First-principles data

| crystal | system | functional | remark | q (E_VBM ≤ EF ≤ E_CBM, Si0.5Ge0.5) [e] |
|---|---|---|---|---|
| Si dangling bond (backed by one Ge, one O and one Si) with P in place of the Si near the interface of HfO2/SiO2 on Si0.5Ge0.5(001) strained to Si | interface 1 (upper (001) face of Si0.5Ge0.5 under SiO2), 0.6 Å into Si0.5Ge0.5 | hybrid DFT (HSE06) | one site in one model; shallow levels aren't counted | 0.00 |